At the r²SCAN level, a neutral missing nitrogen atom in orthorhombic ZrHo<sub>2</sub>CaN<sub>4</sub> (No. 42) (N-rich growth conditions) shows a defect formation energy of 3.46 eV.

According to GW (G0W0 from r²SCAN), Ti16Sn8O47Te (Cm) (start: r²SCAN) has a calculated band gap E<sub>g</sub> of 1.81 eV.

At the r²SCAN (on a learned potential's structures, which DFT didn't relax again where its forces were small, with any size correction from that potential's own relaxations) level, tetragonal MoZnSr<sub>2</sub>O<sub>6</sub> (No. 87) (remark: here with no correction for the supercell's size) shows a 3D migration barrier of interstitial H of 0.633 eV.

At the r²SCAN level, rhombohedral K<sub>6</sub>OI<sub>4</sub> (No. 167) shows a modulus of elasticity in shear of 7 GPa and a Young's modulus of 19 GPa.

At the r²SCAN level, orthorhombic Zr<sub>4</sub>YSr<sub>23</sub>O<sub>32</sub> (No. 65) shows a formation energy per atom of -3.15 eV atom⁻¹.

According to r²SCANh, orthorhombic Sn<sub>8</sub>TiHf<sub>7</sub>O<sub>32</sub> (No. 69) has a calculated band gap E<sub>g</sub> of 3.79 eV.

At the r²SCAN level, the (001) surface of α-distrontium divanadate (No. 2) shows a surface energy γ of 0.48 J/m².

According to HSE06, orthorhombic SmTlF<sub>4</sub> (No. 62) (remark: 4f levels left out) has a calculated minimum direct energy gap of 4.42 eV.